Computed values

Within RPBE//r2SCAN+rVV10, the etch step (*Cl)3(*O)(*OH)HfCl → the surface without it + HfCl4(g) (HfCl4 leaving; once the site has reacted with 4 HCl) on HfO₂(001) (monoclinic phase, bare surface) (surface unit cell of 1.06 nm²) (remark: not checked against measurements; the surface is metastable, as it has a lower form) is found to have an energy of reaction with the products at infinite separation of -1.47 eV and an E_des of the gaseous product of 0.72 eV. The reaction Cl* + H* → HCl(g) (recombinative desorption) at two neighbouring rebonded atoms at a step's foot (Si-Cl and Si-H) on otherwise chlorine-terminated Si(001) 2x1 surface with rebonded SB-type steps (surface cell area 4.73 nm²) was studied in r2SCAN+rVV10 (remark: not checked against measurements), where its overall reaction energy, products separated equals 3.15 eV, its pre-desorption reaction energy (to adsorbed products) equals 2.92 eV and its product desorption energy equals 0.22 eV. Within RPBE//rev-vdW-DF2, MoH(CO)* → Mo(CO)* + H* on Mo(110) (remark: this method puts whole depositions too far uphill) is found to have a reaction energy E_rxn, non-interacting separate adsorbates of 0.19 eV. Within r2SCAN+rVV10//rev-vdW-DF2, dissociation of adsorbed SiClI₃ into SiI₃* and Cl* on Si-terminated C54 TiSi₂(111) (remark: not checked against measurements) is found to have a reaction energy E_rxn, non-interacting separate adsorbates of -0.89 eV. CH₂CH₂CHC* → CHCH₂CHC* + H* on Rh(211) was studied in rev-vdW-DF2 (remark: not checked against measurements), where its reaction energy E_rxn, non-interacting separate adsorbates equals -0.15 eV. cleavage of oxygen from surface-bound MoOBr₄, with MoBr₄ and O both staying adsorbed, on Mo₃Si(110) terminated by silicon was studied in rev-vdW-DF2 (remark: this method puts whole depositions too far uphill), where its reaction energy E_rxn, non-interacting separate adsorbates equals -0.25 eV. Within r2SCAN+rVV10//rev-vdW-DF2, bond scission in RuH₂(PF₃)₂* giving RuH₂(PF₃)* and PF₃* on the Al-terminated (100) facet of RuAl bearing 7.4 Al adatoms per nm² (1.07 nm² surface supercell) (remark: this method puts whole depositions too far uphill) is found to have a reaction energy E_rxn, non-interacting separate adsorbates of 0.25 eV. Within HSE06-D3(BJ)//r2SCAN+rVV10, the reaction Te (adatom) + As (top layer) → Te (top layer) + As (adatom) (an adatom's exchange into the top layer) on clean InAs(110) (1.57 nm² cell) (remark: not checked against measurements) is found to have a reaction energy, E(products) − E(reactants) of 0.42 eV and a ΔE to the best-site product found of 0.28 eV. The reaction N-H* + Hf(NMe2)4 → N-Hf(NMe2)3* + HNMe2 (Hf(NMe2)4 = tetrakis(dimethylamido)hafnium) on amorphous Si₂N₂O surface terminated with 1.7 NH₂, 3.4 OH and 3.4 NH groups per nm² (1.18 nm² surface unit cell) was studied in HSE06-D3(BJ)//r2SCAN+rVV10 (remark: not checked against measurements; its edge-sharing tetrahedra may be unusually reactive; one patch of a glass that a learned potential made; the slab has a lower form), where its reaction energy to the adsorbed products, relative to the separated reactants equals -1.78 eV, its overall energy change of reaction from isolated reactants to isolated products equals -1.44 eV and its by-product desorption energy equals 0.34 eV. the reaction Ta((CH3)3CN)(N(CH3)2)* → Ta(N(CH3)2)* + (CH3)3CN* on Si-terminated TaSi2(10-12) was studied in rev-vdW-DF2 (remark: this method puts whole depositions too far uphill), where its reaction energy E_rxn, non-interacting separate adsorbates equals 0.42 eV. The reaction aniline → NHPh* + H* (by N-H scission, opening one of the surface's Si-O bonds) on a-SiO₂ (4.1 OH/nm²) (1.45 nm² surface unit cell) was studied in HSE06-D3(BJ)//r2SCAN+rVV10 (remark: not checked against measurements; one patch of a glass that a learned potential made; the slab has a lower form), where its reaction energy to the adsorbed products, relative to the separated reactants equals -0.51 eV. Within r2SCAN+rVV10//rev-vdW-DF2, the reaction MoI* → Mo* + I* on Si-terminated tetragonal MoSi2(112) (remark: this method puts whole depositions too far uphill) is found to have a reaction energy E_rxn, non-interacting separate adsorbates of 0.76 eV. the reaction AlFI3* → AlFI2* + I* on Al/Rh-terminated RhAl(110) was studied in r2SCAN+rVV10//rev-vdW-DF2 (remark: this method puts whole depositions too far uphill; an adsorbate has partly split; a bond is so stretched that an adsorbate may be little more than its pieces), where its reaction energy E_rxn, non-interacting separate adsorbates equals -0.47 eV. CF₃CO* → CCF₃* + O* on Ir(111) was studied in r2SCAN+rVV10//rev-vdW-DF2 (remark: not checked against measurements), where its reaction energy E_rxn, non-interacting separate adsorbates equals -0.50 eV. the surface reaction NH₃* + Cl* → NH₂* + HCl* on the Al-terminated Al₃Ti(110) surface was studied in RPBE//rev-vdW-DF2 (remark: not checked against measurements), where its reaction energy E_rxn, non-interacting separate adsorbates equals 0.92 eV. Within rev-vdW-DF2//r2SCAN+rVV10, the reaction HfCl4 → HfCl3* + Cl* at a full inhibitor layer of bis(dimethylamino)dimethylsilane (bound by SiMe2(NMe2)2 → SiC4H12N* + C2H6N*; 1.3 per nm²) on clean (110) facet of W (1.48 nm² surface unit cell) (remark: not checked against measurements; the inhibitors move aside, over an unknown barrier) is found to have a reaction energy to the adsorbed products, relative to the separated reactants of -0.93 eV. Mo(NH)F₃* → MoNF₃* + H* on the Mo/N-terminated β-Mo₂N(001) surface was studied in optB88-vdW//rev-vdW-DF2 (remark: this method puts whole depositions too far uphill), where its reaction energy E_rxn, non-interacting separate adsorbates equals 0.06 eV. The reaction O-H* + O-Hf(C5H5)(NMe2)2* → (O)2Hf(C5H5)(NMe2)* + HNMe2 (later ligand exchange; following O-H* + HfCp(NMe2)3 → O-Hf(C5H5)(NMe2)2* + HNMe2; the grafted Hf is bonded to two O of the surface) on hydroxylated monoclinic-phase ZrO₂ (1̄11), bridging OH site density 4.5 per nm² (surface cell area 1.33 nm²) was studied in ωB97M-V//r2SCAN+rVV10 (remark: not checked against measurements), where its overall reaction energy, products separated equals 0.54 eV, its ΔE_rxn (separated products, best site found) equals 0.25 eV, its pre-desorption reaction energy (to adsorbed products) equals -0.03 eV and its product desorption energy equals 0.58 eV. Within r2SCAN+rVV10//rev-vdW-DF2, the reaction IrH(PF₃)₄(a) → Ir(PF₃)₄(a) + H(a) on IrSi(011), Si termination, b < a < c axis convention (remark: this method puts whole depositions too far uphill) is found to have a reaction energy E_rxn, non-interacting separate adsorbates of -0.73 eV. the reaction Ta(Cp)* → Ta(cyclo[CCHCHCHCH])* + H* on Al-terminated Al3Ta(110) was studied in RPBE//rev-vdW-DF2 (remark: this method puts whole depositions too far uphill), where its reaction energy E_rxn, non-interacting separate adsorbates equals 1.00 eV. Within rev-vdW-DF2//r2SCAN+rVV10, the reaction TiCl4 → TiCl3* + Cl* at a full inhibitor layer of butanethiol (bound by BuSH → C4H9S* + ½ H2; 5.6 per nm²) on bare TiN(100) (1.78 nm² cell) (remark: not checked against measurements; other bonds change too; the inhibitors move aside, over an unknown barrier; the reference layer relaxed to a lower form) is found to have a reaction energy to the adsorbed products, relative to the separated reactants of 1.18 eV. Within rev-vdW-DF2//r2SCAN+rVV10, the reaction N-H* + SiHCl3 → N-SiHCl2* + HCl on amorphous Si₃N₄, surface groups: 4.3 NH₂/nm² + 4.3 NH/nm² (1.16 nm² surface unit cell) (remark: not checked against measurements; its edge-sharing tetrahedra may be unusually reactive; one patch of a glass that a learned potential made; the slab has a lower form) is found to have an overall energy change of reaction from isolated reactants to isolated products of -0.08 eV. Within rev-vdW-DF2, the formation of acac_ads and H_ads from Hacac_ads on the Pt(111) slab (Hacac: acetylacetone (enol), acac: acetylacetonate) (remark: not checked against measurements) is found to have a reaction energy E_rxn, non-interacting separate adsorbates of 0.29 eV. the reaction Ru(EtCp)(dmpd)* + O* → Ru(dmpd)* + cyclo[C(CH2CH3)(O)CHCHCHCH]* on Ru(10-15) (dmpd: 2,4-dimethylpentadienyl) was studied in RPBE//rev-vdW-DF2 (remark: this method puts whole depositions too far uphill), where its reaction energy E_rxn, non-interacting separate adsorbates equals 0.17 eV. Within rev-vdW-DF2, hydrogen loss from adsorbed CH₃NCH₂ (CH₃NCH₂* → CH₃NCH* + H*) on the Ni/Si-terminated NiSi(010) slab with bulk axes b < a < c (remark: not checked against measurements) is found to have a reaction energy E_rxn, non-interacting separate adsorbates of 0.23 eV. Within rev-vdW-DF2//r2SCAN+rVV10, the reaction MoCl5 → MoCl4* + Cl* at a full inhibitor layer of ethanol (bound by EtOH + OH* → C2H5O* + H2O; 4.1 per nm²), less one molecule per cell, on a-TiO₂ (4.1 OH/nm²) (1.46 nm² surface unit cell) (remark: not checked against measurements; one patch of a glass that a learned potential made) is found to have a reaction energy to the adsorbed products, relative to the separated reactants of -1.77 eV. Pt(CH₂CHCH₂)₂* → Pt(CH₂CHCH₂)* + CH₂CHCH₂* on Si-terminated PtSi(011) (b < a < c) was studied in rev-vdW-DF2 (remark: this method puts whole depositions too far uphill), where its reaction energy E_rxn, non-interacting separate adsorbates equals -0.12 eV. Within ωB97M-V//r2SCAN+rVV10 with a CCSD(T) cluster correction, the reaction SiH4(g) + Cl* → H* + SiH3Cl(g) (exchange with a surface group; the two bonds swap partners) at a surface Ge atom next to Si on (2×1) phase of Cl-covered Si(001) (surface cell area 2.36 nm²) (remark: not checked against measurements; other bonds change too) is found to have a reaction energy after desorption of the gaseous product, relative to the separated reactants of -0.28 eV and an E(adsorbed products) − E(separated reactants), before desorption of -0.31 eV. the reaction hfac* + O* → CF3C(O)CC(CF3)O* + OH* on Cu(111) (hfac: hexafluoroacetylacetonate) was studied in r2SCAN+rVV10//rev-vdW-DF2 (remark: not checked against measurements), where its reaction energy E_rxn, non-interacting separate adsorbates equals -0.28 eV. The reaction Al-O + H2S → Al-SH + H-O of one molecule with one Al-O bond in Al₂O₃ in the amorphous state (breaking one 1.88 Å bond picked so that both TS and product lie low in energy, where the target Al has 5 bonds to O and the outgoing O has 3 to Al, the breaking one meeting the others at 94° and 131°) was studied in rev-vdW-DF2 on r2SCAN+rVV10 geometries (remark: the same calculation in r2SCAN+rVV10 missed its lab check on reaction energies; a learned potential made the glass; other bonds change too; the search is unsure in glasses with a metal; the attacked bond doesn't fully break), where its reaction energy ΔE referenced to the isolated molecule and the bare glass, negative if favorable equals 0.32 eV. Within RPBE//rev-vdW-DF2, the TiHI₃* → TiI₃* + H* step on the Al-terminated γ-TiAl(110) slab (remark: this method puts whole depositions too far uphill) is found to have a reaction energy E_rxn, non-interacting separate adsorbates of -0.04 eV. The reaction B-N + HF → B-F + H-N of one molecule with one B-N bond in a-BN (sp²) (a single typical 1.46 Å bond between the attacked B (bound to 3 N) and the leaving N (bound to 3 B, angles to the bond 121° and 129°)) was studied in r2SCAN+rVV10 (remark: this method missed its lab check on reaction energies; the glass is a bond-switching model), where its reaction energy ΔE referenced to the isolated molecule and the bare glass, negative if favorable equals -0.60 eV.